Simulation summary

- MoPt5Cu4 (P4/mmm, No. 123), palladium incorporated on the platinum sublattice (Pd(Pt)) (site 2 of 3), x_Pd = 10%: r2SCAN lattice constant a 2.765 Å, lattice constant c 18.02 Å, mean distance from the doped site to its 12 nearest neighbours 2.724 Å, change in volume per atom -0.125 %
- Co3Cu3S8 (R-3m), neutral S vacancy (next to 2 Co and 2 Cu), 28-atom cell: r2SCAN density of states within about 0.4 eV of the Fermi level 0.452 states/eV per atom
- ZrMoN (101) (P4/nmm, No. 129), thickness t = 11.8 Å: r2SCAN density of states within about 0.2 eV of the Fermi level 0.566 states/eV per atom
- Co7NiB8 (Pm, No. 6), neutral boron-site vacancy (V(B)) (site 4 of 8), 32-atom simulation cell: r2SCAN density of states within about 0.4 eV of the Fermi level 0.478 states/eV per atom
- Ti5O9 (P-1, No. 2), manganese incorporated on the titanium sublattice (Mn(Ti)) (site 1 of 6), substitution level 1/10: r²SCAN+rVV10 density of states within about 0.4 eV of the Fermi level 0.395 states/eV per atom, spin polarisation near the Fermi level 46.82 %, net spin moment of the cell 6.994 μB, largest spin moment on one atom 4.027 μB
- FeCo3Ni3 (11-20) (R3m, No. 160), thickness t = 4.9 Å: PBEsol+DMFT largest lasting moment of a d shell in the paramagnet 2.698 μB, largest instantaneous moment of a d shell 2.871 μB
- SrLaAgSe3 (100) (P2_1/m, No. 11), thickness t = 22.9 Å: PBEsol electron affinity 4.13 eV
- MgZrN2, film, in (001) orientation,, thickness ≈ 11 Å, indexed as {11-20} in the underlying hexagonal cell, Cd substituted for the outermost Mg: HSE06 ionization potential 4.34 eV
- Pb5S4Te (100) (Immm, No. 71), thickness t = 8.5 Å: N12-SX ionization potential 4.31 eV
- 2H-GaS, chromium incorporated on the gallium sublattice (Cr(Ga)), substitution level 1/16: r²SCAN+D3(BJ) lattice constant a 3.589 Å, lattice constant c 15.35 Å, mean distance from the doped site to its 4 nearest neighbours 2.341 Å, change in volume per atom -0.108 %
- MgHfNiCu (110) (F-43m, No. 216), thickness t = 6.6 Å: PBEsol work function 3.98 eV
- InAl3AsP3 (Pmm2, No. 25): GFN1-xTB (tight binding) volume 22.6 Å³ per atom